monoclinic Bi₃Sn₂Au₄ in C2/m | r2SCAN+rVV10 | interband ε2 (3 eV): 7.2 | interband ε2 (5 eV): 3.3
Fe5Si3 in Im-3m | r²SCAN | interband ε2 (3 eV): 18 | interband ε2 (5 eV): 8.0
rhombohedral Y₂CTe in R3̄m | r²SCAN | interband ε2 (3 eV): 4.6 | interband ε2 (5 eV): 9.9
monoclinic AlNi₃Si in C2/m | r²SCAN | interband ε2 (3 eV): 10 | interband ε2 (5 eV): 9.2
monoclinic CrNbSi₄ in C2/m | r²SCAN | interband ε2 (3 eV): 18 | interband ε2 (5 eV): 27
rhombohedral Ag₄Pt in R3̄m | r²SCAN | interband ε2 (0.5 eV): 72 | interband ε2 (0.75 eV): 42 | interband ε2 (1 eV): 24 | interband ε2 (1.25 eV): 12 | interband ε2 (1.5 eV): 7.5 | interband ε2 (2 eV): 6.2
orthorhombic NiHo₂Ge₆ in Amm2 | r²SCAN | interband ε2 (3 eV): 16 | interband ε2 (5 eV): 10
Sr3LaAu4 in Im-3m | r²SCAN | interband ε2 (0.5 eV): 30 | interband ε2 (0.75 eV): 11 | interband ε2 (1 eV): 6.9 | interband ε2 (1.25 eV): 6.6 | interband ε2 (1.5 eV): 9.2 | interband ε2 (2 eV): 3.7
tetragonal Pd₂LaSi₃ in I4/mmm | r²SCAN | interband ε2 (0.5 eV): 51 | interband ε2 (0.75 eV): 40 | interband ε2 (1 eV): 33 | interband ε2 (1.25 eV): 22 | interband ε2 (1.5 eV): 17 | interband ε2 (2 eV): 14
Mn2RhPt in I4/mmm | r²SCAN | interband ε2 (3 eV): 20 | interband ε2 (5 eV): 6.2
hexagonal InIrCa in P6̄2m | r²SCAN | interband ε2 (3 eV): 11 | interband ε2 (5 eV): 3.4
MgAgP in P63/mmc | r²SCAN | interband ε2 (3 eV): 15 | interband ε2 (5 eV): 8.7
orthorhombic Sn₃Pd₅Ba in Cmcm | r²SCAN | interband ε2 (0.5 eV): 79 | interband ε2 (0.75 eV): 55 | interband ε2 (1 eV): 40 | interband ε2 (1.25 eV): 30 | interband ε2 (1.5 eV): 20 | interband ε2 (2 eV): 14
Ta5Nb3 in P4/mmm | r²SCAN | interband ε2 (3 eV): 18 | interband ε2 (5 eV): 20
orthorhombic Ga₆RhRuBa₂ in Immm | r²SCAN | interband ε2 (0.5 eV): 11 | interband ε2 (0.75 eV): 18 | interband ε2 (1 eV): 19 | interband ε2 (1.25 eV): 22 | interband ε2 (1.5 eV): 19 | interband ε2 (2 eV): 20
tetragonal CuIrSc₂ in P4/mmm | r²SCAN | interband ε2 (0.5 eV): 45 | interband ε2 (0.75 eV): 29 | interband ε2 (1 eV): 22 | interband ε2 (1.25 eV): 18 | interband ε2 (1.5 eV): 18 | interband ε2 (2 eV): 11